Computed values

compound; space group; theory; result
CsF6Np; R-3; r²SCAN shifted to the HSE06 gap; "long-wavelength refractive index 1.54; clamped-ion dielectric permittivity ε(∞) 2.36; real part of the complex refractive index at 589 nm 1.55; optical birefringence (λ → ∞) 0.022; double refraction for 589 nm light 0.023; ν_d 57"
FeK3O2; P4_12_12; r²SCAN shifted to the HSE06 gap; "long-wavelength refractive index 1.90; clamped-ion dielectric permittivity ε(∞) 3.60; real part of the complex refractive index at 589 nm 2.06; optical birefringence (λ → ∞) 0.029; double refraction for 589 nm light 0.057; photon energy hν at the 1 per micron onset of direct absorption 2.66 eV"
Pd3Se8Ta2; Pbam; r²SCAN shifted to the HSE06 gap; "long-wavelength refractive index 3.54; clamped-ion dielectric permittivity ε(∞) 12.5; real part of the complex refractive index at 589 nm 3.97; optical birefringence (λ → ∞) 0.170; double refraction for 589 nm light 0.851; photon energy hν at the 1 per micron onset of direct absorption 1.31 eV"
MgHfNi2Bi2; I-42d; r²SCAN shifted to the HSE06 gap; "long-wavelength refractive index 5.14; clamped-ion dielectric permittivity ε(∞) 26.4; real part of the complex refractive index at 589 nm 4.30; optical birefringence (λ → ∞) 0.064; double refraction for 589 nm light 0.226; photon energy hν at the 1 per micron onset of direct absorption 0.39 eV"
C9H12CuN2O7; P-1; r²SCAN+rVV10 shifted to the HSE06 gap; "long-wavelength refractive index 1.65; clamped-ion dielectric permittivity ε(∞) 2.71; real part of the complex refractive index at 589 nm 1.67; optical birefringence (λ → ∞) 0.310; double refraction for 589 nm light 0.332; ν_d 39"
CsRb3W2S8; P-3m1; r²SCAN+rVV10 shifted to the HSE06 gap; "long-wavelength refractive index 2.07; clamped-ion dielectric permittivity ε(∞) 4.28; real part of the complex refractive index at 589 nm 2.24; optical birefringence (λ → ∞) 0.006; double refraction for 589 nm light 0.027; ν_d 6.5"
IrO6ScY; P-31c; r²SCAN shifted to the HSE06 gap; "long-wavelength refractive index 2.50; clamped-ion dielectric permittivity ε(∞) 6.24; real part of the complex refractive index at 589 nm 3.31; optical birefringence (λ → ∞) 0.123; double refraction for 589 nm light 0.220; photon energy hν at the 1 per micron onset of direct absorption 1.98 eV"
indium manganite (MnInO3); P6_3/mmc; r²SCAN+U shifted to the HSE06 gap; "long-wavelength refractive index 2.18; clamped-ion dielectric permittivity ε(∞) 4.77; real part of the complex refractive index at 589 nm 2.42; optical birefringence (λ → ∞) 0.151; double refraction for 589 nm light 0.557; photon energy hν at the 1 per micron onset of direct absorption 2.26 eV"
Ba3Br2Gd2O5; I4/mmm; r²SCAN shifted to the HSE06 gap; "long-wavelength refractive index 1.92; clamped-ion dielectric permittivity ε(∞) 3.67; real part of the complex refractive index at 589 nm 1.95; optical birefringence (λ → ∞) 0.006; double refraction for 589 nm light 0.007; ν_d 38"
Cs3S8Sc3Zr; R-3m; r²SCAN+rVV10 shifted to the HSE06 gap; "long-wavelength refractive index 2.32; clamped-ion dielectric permittivity ε(∞) 5.40; real part of the complex refractive index at 589 nm 2.50; optical birefringence (λ → ∞) 0.146; double refraction for 589 nm light 0.219; photon energy hν at the 1 per micron onset of direct absorption 2.72 eV"
bismuth chromite (BiCrO3); R3c; r²SCAN+U shifted to the HSE06 gap; "long-wavelength refractive index 2.45; clamped-ion dielectric permittivity ε(∞) 6.01; real part of the complex refractive index at 589 nm 2.55; optical birefringence (λ → ∞) 0.046; double refraction for 589 nm light 0.056; ν_d 20"
Sc3BO6; Cmc21; r²SCAN shifted to the HSE06 gap; "long-wavelength refractive index 1.97; clamped-ion dielectric permittivity ε(∞) 3.90; real part of the complex refractive index at 589 nm 2.01; optical birefringence (λ → ∞) 0.038; double refraction for 589 nm light 0.041; ν_d 44"